{"compound": "TiHfN₂", "space_group": "I4₁/amd", "method": "DFT-r2SCAN", "spectral width of the hyperbolic region [eV]": 0.00, "chroma C*": 37, "lightness index L*": 87, "CIELAB red–green component": 2, "b* value": 37, "minimum plasma frequency over polarization directions [eV]": 6.19}
{"compound": "TaSrN₂", "space_group": "R-3m", "method": "DFT-r2SCAN", "spectral width of the hyperbolic region [eV]": 0.13, "chroma C*": 15, "lightness index L*": 55, "CIELAB red–green component": 14, "b* value": -6, "minimum plasma frequency over polarization directions [eV]": 4.17}
{"compound": "Bi₂CdSr", "space_group": "I4/mmm", "method": "DFT-r2SCAN", "spectral width of the hyperbolic region [eV]": 1.02, "chroma C*": 11, "lightness index L*": 73, "CIELAB red–green component": -2, "b* value": -10, "minimum plasma frequency over polarization directions [eV]": 0.74}
{"compound": "AgMg₂Ca", "space_group": "Pnma", "method": "DFT-r2SCAN", "spectral width of the hyperbolic region [eV]": 0.00, "chroma C*": 2, "lightness index L*": 91, "CIELAB red–green component": -1, "b* value": 1, "minimum plasma frequency over polarization directions [eV]": 3.08}
{"compound": "Al₃AuMg₂", "space_group": "P6₃/mmc", "method": "DFT-r2SCAN", "spectral width of the hyperbolic region [eV]": 0.00, "chroma C*": 1, "lightness index L*": 89, "CIELAB red–green component": 0.00, "b* value": 1, "minimum plasma frequency over polarization directions [eV]": 3.77}
{"compound": "HfGa2-type Al₂Ti", "method": "DFT-r2SCAN", "spectral width of the hyperbolic region [eV]": 0.00, "chroma C*": 5, "lightness index L*": 78, "CIELAB red–green component": -1, "b* value": 5, "minimum plasma frequency over polarization directions [eV]": 2.70}
{"compound": "Ni₃S₂", "space_group": "R32", "method": "DFT-r2SCAN", "spectral width of the hyperbolic region [eV]": 0.00, "chroma C*": 5, "lightness index L*": 81, "CIELAB red–green component": -3, "b* value": 5, "minimum plasma frequency over polarization directions [eV]": 3.15}
{"compound": "In₃HgPd₄", "space_group": "Im-3m", "method": "DFT-r2SCAN", "spectral width of the hyperbolic region [eV]": 0.00, "chroma C*": 16, "lightness index L*": 70, "CIELAB red–green component": 16, "b* value": -1, "minimum plasma frequency over polarization directions [eV]": 7.38}
{"compound": "Nb₂CSb₂", "space_group": "R-3m", "method": "DFT-r2SCAN", "spectral width of the hyperbolic region [eV]": 0.18, "chroma C*": 2, "lightness index L*": 78, "CIELAB red–green component": 2, "b* value": 0.00, "minimum plasma frequency over polarization directions [eV]": 1.59}
{"compound": "BaGe₂F", "space_group": "P4/nmm", "method": "r2SCAN+rVV10", "spectral width of the hyperbolic region [eV]": 0.75, "chroma C*": 14, "lightness index L*": 58, "CIELAB red–green component": 8, "b* value": -11, "minimum plasma frequency over polarization directions [eV]": 0.35}
{"compound": "ScNi4B", "space_group": "P6/mmm", "method": "DFT-r2SCAN", "spectral width of the hyperbolic region [eV]": 0.00, "chroma C*": 4, "lightness index L*": 84, "CIELAB red–green component": -1, "b* value": 4, "minimum plasma frequency over polarization directions [eV]": 2.98}
{"compound": "delafossite PtCoO₂", "method": "r2SCAN+rVV10", "spectral width of the hyperbolic region [eV]": 1.02, "chroma C*": 3, "lightness index L*": 73, "CIELAB red–green component": 3, "b* value": -1, "minimum plasma frequency over polarization directions [eV]": 0.12}
{"compound": "ThBiTe", "space_group": "Cmcm", "method": "r2SCAN+rVV10", "spectral width of the hyperbolic region [eV]": 0.70, "chroma C*": 6, "lightness index L*": 71, "CIELAB red–green component": -1, "b* value": -6, "minimum plasma frequency over polarization directions [eV]": 0.56}
{"compound": "Al₂Au₂Sr", "space_group": "I4/mmm", "method": "DFT-r2SCAN", "spectral width of the hyperbolic region [eV]": 0.00, "chroma C*": 3, "lightness index L*": 84, "CIELAB red–green component": -3, "b* value": 0.00, "minimum plasma frequency over polarization directions [eV]": 4.61}
{"compound": "PbBa₂Sb₂", "space_group": "Immm", "method": "r2SCAN+rVV10", "spectral width of the hyperbolic region [eV]": 0.00, "chroma C*": 5, "lightness index L*": 70, "CIELAB red–green component": 4, "b* value": -3, "minimum plasma frequency over polarization directions [eV]": 1.96}
{"compound": "Ga₂Th", "space_group": "I4₁/amd", "method": "r2SCAN+rVV10", "spectral width of the hyperbolic region [eV]": 0.00, "chroma C*": 3, "lightness index L*": 79, "CIELAB red–green component": -2, "b* value": 2, "minimum plasma frequency over polarization directions [eV]": 1.90}
{"compound": "Nb4Mo11", "space_group": "I4/m", "method": "DFT-r2SCAN", "spectral width of the hyperbolic region [eV]": 0.00, "chroma C*": 1, "lightness index L*": 81, "CIELAB red–green component": 0.00, "b* value": -1, "minimum plasma frequency over polarization directions [eV]": 6.61}
{"compound": "Al₃ZnCa₂", "space_group": "R-3m", "method": "DFT-r2SCAN", "spectral width of the hyperbolic region [eV]": 0.00, "chroma C*": 6, "lightness index L*": 79, "CIELAB red–green component": 5, "b* value": -3, "minimum plasma frequency over polarization directions [eV]": 5.63}
{"compound": "Pt₆VSc", "space_group": "Fm-3m", "method": "DFT-r2SCAN", "spectral width of the hyperbolic region [eV]": 0.00, "chroma C*": 3, "lightness index L*": 81, "CIELAB red–green component": 0.00, "b* value": -3, "minimum plasma frequency over polarization directions [eV]": 4.29}
{"compound": "ZnCa₂Ge₃", "space_group": "P6₃/mmc", "method": "DFT-r2SCAN", "spectral width of the hyperbolic region [eV]": 0.00, "chroma C*": 3, "lightness index L*": 77, "CIELAB red–green component": -3, "b* value": 1, "minimum plasma frequency over polarization directions [eV]": 0.99}
{"compound": "AlAgMg", "space_group": "Pnma", "method": "DFT-r2SCAN", "spectral width of the hyperbolic region [eV]": 0.00, "chroma C*": 8, "lightness index L*": 84, "CIELAB red–green component": -2, "b* value": -7, "minimum plasma frequency over polarization directions [eV]": 5.44}
{"compound": "Tl₃Sr", "space_group": "I4/mmm", "method": "DFT-r2SCAN", "spectral width of the hyperbolic region [eV]": 0.00, "chroma C*": 4, "lightness index L*": 91, "CIELAB red–green component": -4, "b* value": 0.00, "minimum plasma frequency over polarization directions [eV]": 5.58}
{"compound": "AlMgLu", "space_group": "P-62m", "method": "DFT-r2SCAN", "spectral width of the hyperbolic region [eV]": 0.00, "chroma C*": 3, "lightness index L*": 85, "CIELAB red–green component": -1, "b* value": 3, "minimum plasma frequency over polarization directions [eV]": 2.22}
{"compound": "ZrHfSiBr₂", "space_group": "P3m1", "method": "r2SCAN+rVV10", "spectral width of the hyperbolic region [eV]": 1.24, "chroma C*": 8, "lightness index L*": 60, "CIELAB red–green component": -4, "b* value": 6, "minimum plasma frequency over polarization directions [eV]": 0.54}